Simulation summary

According to r2SCAN+rVV10 with HSE06 band edges, P6322 BaAl2O4(0001) on P63/mmc MgMoN2(0001) has a valence band offset Ev(BaAl2O4) − Ev(MgMoN2) of -5.00 eV and a conduction band offset Ec(BaAl2O4) − Ec(MgMoN2) of -0.649 eV.
At the r2SCAN level, ZrVGe (I4/mmm) shows an epitaxial strain on diamond(001) (best symmetry-preserving lattice match) of 5.3 %, an area of the smallest commensurate cell on diamond(001) with at most 2% strain of 57 Å², a misfit strain ε on the diamond(001) substrate (optimal simple match with symmetry preserved) of 5.3 % and an ε_misfit (best simple match on diamond(001)) of 5.3 %.
At the r2SCAN+rVV10 with HSE06 band edges level, cubic InAs (110)/tetragonal CuAlS2 (110) shows a valence band offset Ev(InAs) − Ev(CuAlS2) of 0.599 eV and a conduction band offset Ec(InAs) − Ec(CuAlS2) of -2.25 eV.
At the r2SCAN+rVV10 with HSE06 band edges level, a cubic TiN (100)/cubic K2PtCl6 (100) stack (remark: this method failed a lab check: a barrier's change between two metals on one substrate) shows a Schottky barrier height for electrons of 0.439 eV and a Schottky barrier height for holes of 2.49 eV.
According to r2SCAN+rVV10 with HSE06 band edges, Cmcm CaPtO3(110) on Ia-3 Gd2O3(110) (remark: 4f levels left out) has a valence band offset Ev(CaPtO3) − Ev(Gd2O3) of 0.966 eV and a conduction band offset Ec(CaPtO3) − Ec(Gd2O3) of -1.32 eV.
According to r2SCAN+rVV10 with HSE06 band edges, Fm-3m ScN(100) on P42/mnm TiO2(100) has a valence band offset Ev(ScN) − Ev(TiO2) of 2.93 eV and a conduction band offset Ec(ScN) − Ec(TiO2) of 0.476 eV.
According to r2SCAN+rVV10, W(110) on Y2O3(110) (bixbyite structure) (remark: this method failed a lab check: a work of adhesion's change between two substrates) has an ideal work of separation (W_sep) of 1.56 J/m2, a min(W_sep, 2γ_metal) of 1.56 J/m2 and a Young contact angle θY of 127 °.
At the r2SCAN+rVV10 level, Fm-3m ScS(100) on P212121 BaSiO3(001) (remark: this method failed a lab check: work of separation) shows a separation work of 0.621 J/m2.
According to r2SCAN+rVV10 with HSE06 band edges, Fm-3m Cu(100) on C2/c MgGeO3(110), fit 2 (remark: this method failed a lab check: a barrier's change between two metals on one substrate) has a Schottky barrier height for electrons of 0.707 eV and a Schottky barrier height for holes of 3.88 eV.
At the r2SCAN+rVV10 with HSE06 band edges level, rock-salt CdO (100)/orthorhombic InI (010) shows a valence band offset Ev(CdO) − Ev(InI) of -1.30 eV and a conduction band offset Ec(CdO) − Ec(InI) of -1.84 eV.
At the r2SCAN+rVV10 level, Cmce Ga(100) on I4/mcm Ta2Ni(110) shows a separation work of 4.27 J/m2, a shortest interatomic distance across the interface of 2.35 Å and a Φ(Ga) − Φ(Ta2Ni) of 0.0370 eV.
According to dielectric-dependent PBE0, a film of Hf2Pr2O7 on GaN (remark: a learned potential made the glass; 4f levels left out) has a calculated insulator band gap of 5.47 eV.